Simulation summary

| crystal | space group | case | functional | remark | energy of the lowest plasmon for the best-conducting or the mean polarisation [eV] |
|---|---|---|---|---|---|
| Li3MgHf8Zr4N16 | I4/mmm | - | r2SCAN, for the best-conducting or the mean polarisation | - | 1.95 |
| As3Na5 | P4/mmm, tetragonal | - | r2SCAN, for the best-conducting or the mean polarisation | - | 3.24 |
| CaGeSi | P-6m2 | - | r2SCAN, for the best-conducting or the mean polarisation | - | 14.23 |
| Sr8TiSb | P4/nmm | wavelength: 555, thickness: 10 | r2SCAN, for the best-conducting or the mean polarisation | - | 4.17 |
| Al2MgN11Zr7 | Cm, monoclinic | - | r2SCAN, for the best-conducting or the mean polarisation | above a zero of ε1 at 1.68 eV that is too damped to count | 15.81 |
| MgReC2 | P63/mmc | wavelength: 633, thickness: 10 | r2SCAN, for the best-conducting or the mean polarisation | - | 1.25 |
| Li3Pd | Fm-3m | - | r2SCAN, for the best-conducting or the mean polarisation | - | 7.12 |
| Au3CuRb3 | Cmcm, orthorhombic | - | r2SCAN, for the best-conducting or the mean polarisation | - | 5.96 |
| CaHf3S6 | C2/m | - | r2SCAN+rVV10, for the best-conducting or the mean polarisation | - | 1.69 |
| CO3Sc4 | Pm-3m, cubic | - | r2SCAN, for the best-conducting or the mean polarisation | - | 2.20 |
| Co3GeSi5 | P4/nmm, tetragonal | - | r2SCAN, for the best-conducting or the mean polarisation | above a zero of ε1 at 1.86 eV that is too damped to count | 21.82 |
| N36Sc17Ti18 | I-4m2, tetragonal | wavelength: 633, thickness: 10 | r2SCAN, for the best-conducting or the mean polarisation | - | 1.80 |